DFT results

MoO(NH₂)Cl₄* dissociation to MoO(NH)Cl₄* and H* on the Mo/N termination of β-Mo₂N(001) | RPBE//rev-vdW-DF2 (remark: this method puts whole depositions too far uphill) | ΔE of reaction with adsorbates at infinite separation 0.23 eV
amorphous Al2O3 with 7.2 OH per nm², reaction [C2H3O2]* + Ru(tmm)(CO)3 → [C2H3O2]Ru(tmm)(CO)2* + CO (Ru(tmm)(CO)3 = tricarbonyl(trimethylenemethane)ruthenium) at a full inhibitor layer of acetic acid (bound by AcOH + OH* → C2H3O2* + H2O; 5.4 per nm²), less one molecule per cell,, 1.11 nm² cell | HSE06-D3(BJ)//r2SCAN+rVV10 (remark: not checked against measurements; an unconfirmed saddle; one patch of a glass that a learned potential made; the reference layer relaxed to a lower form; the slab has a lower form) | ETS − E(separated reactants) 1.35 eV | activation barrier relative to the adsorbed state 1.96 eV